DFT results

## CoNbSe2 (space group #115), +2.4% equibiaxial strain in (001)
rVV10 results
lattice strain perpendicular to the (001) planes: -2.149 %